Li2SiF6 (P-31m); PET-MAD-S 1.6 (machine-learned potential); elastic constant C44 44.02 GPa; Poisson's ratio (Hill average) 0.217; longitudinal speed of sound in a polycrystal 6.440 km/s; transverse speed of sound in a polycrystal 3.873 km/s; elastic Debye temperature 613.8 K
RbNiAsF6 (P3); CHGNet 0.3.0 (machine-learned potential) (remark: doubtful); elastic constant C44 5.98 GPa; Poisson's ratio (Hill average) 0.343; longitudinal speed of sound in a polycrystal 3.303 km/s; transverse speed of sound in a polycrystal 1.614 km/s; elastic Debye temperature 205.9 K
Ag2PbSnCl6 (R3); PET-OMat-S (machine-learned potential); elastic constant C44 3.92 GPa; highest zone-centre vibration of the computed cell 217.7 cm⁻¹; Poisson's ratio (Hill average) 0.407; longitudinal speed of sound in a polycrystal 2.243 km/s; transverse speed of sound in a polycrystal 0.887 km/s; elastic Debye temperature 97.32 K
TaRuCoZn (#216); PBEsol; elastic constant C44 119.3 GPa; Poisson's ratio (Hill average) 0.317; longitudinal speed of sound in a polycrystal 5.461 km/s; transverse speed of sound in a polycrystal 2.828 km/s; elastic Debye temperature 396.7 K